Simulation summary

In2GaSb3 in P3m1, trigonal, neutral Sb-site vacancy (V_Sb) (next to 4 In), 24-atom cell, from the pure elements
functional: PBEsol
remark: doubtful: it includes the strain energy of another functional's geometry
ΔE_f: 2.37 eV

Ti2CSi in Imm2, orthorhombic
functional: PBEsol
volume per atom: 12.0 Å^3/atom